Simulation summary

Task: estimate the rev-vdW-DF2 result for CuH adsorbed on Cu(111).
Answer: shortest bond from adsorbate Cu to surface Cu 2.35 Å, shortest bond from adsorbate H to surface Cu 1.81 Å and Cu-H bond length within the adsorbate 1.81 Å